formula; system; theory; remark; infrared intensity per cell for polarization perpendicular to the surface [km/mol]
OH-terminated α-cristobalite SiO2(101) with 4.9 single Si-OH groups per nm²; "band of the O-H stretch of OH bonded to Hf (the 3rd highest in wavenumber of 3 such; one mode per cell) at the reacting site before the step Hf-O-H* + TiCl4 → Hf-O-TiCl3* + HCl (earlier: HfCl4 binds at O-H and loses Cl as HCl, then H2O replaces the grafted group's Cl with OH, releasing HCl (three times)), slab model with a cell area of 1.6 nm²"; rev-vdW-DF2; not checked against measurements; 18